Simulation summary

With PET-OMat-S (machine-learned potential), we obtain for HfWTi2Si4 [Pm] a formation energy of -0.58 eV/atom.

Calculations on wolframite-type GaTaO4 [P2/c] with r2SCAN meta-GGA yield a formation energy of -2.69 eV/atom.

Calculations on Bi3SbTe4S2 [Pm] with rVV10 yield a formation energy of -0.31 eV/atom.

Calculations on Ti2AlC [R3m] with r2SCAN meta-GGA yield a formation energy of -0.80 eV/atom.